When the reaction N-H* + Hf(NEtMe)4 → N-Hf(NEtMe)3* + HNEtMe (first ligand exchange) on AlN (10-10) surface, NH2:Al = 1:1 and H:N = 1:1 in the top layer, NH2 on Al and H on N (lateral cell area of 0.93 nm²) is calculated with r²SCAN+rVV10, the length of the new Hf-N bond in the product is 2.05 Å.
We ran transition-state theory on rev-vdW-DF2//r²SCAN+rVV10 on the reaction Hf(NMe2)4 → C8H23HfN4* + H* (by C-H scission; Hf(NMe2)4 = tetrakis(dimethylamido)hafnium) at a full inhibitor layer of thiophene (bound by thiophene → C4H4S*; 2.7 per nm²), less one molecule per cell, on clean (110) surface of tungsten (1.48 nm² periodic slab, gas held at 10 Pa) (remark: not checked against measurements; with estimated vibrations) and found that its Arrhenius activation energy of the reaction from the adsorbed state (250 °C) is 0.45 eV, its log10 of the rate constant of the reaction from the adsorbed state in s⁻¹ (250 °C) is 4.1, its log10 of the reverse rate constant in s⁻¹ (250 °C) is 3.1 and its log10 of the reaction probability per collision (250 °C) is -7.0.
We ran LAK + defect scattering theory on B on Al's site in RuAl in Pm-3m (remark: not checked against measurements) and found that its residual resistivity in the dilute limit is 4.62 μΩ cm per at.%.
When the product complex of the gas-phase silylation Ni(CH2CHCH2)Cp + Si2H6 → Ni(SiH3)Cp + SiH3CH2CHCH2 (multiplicity: singlet) is calculated with ωB97M-V//ωB97X-D3(BJ) (remark: not checked against measurements), the enthalpy at 298 K relative to the separated reactants is -68.5 kJ/mol.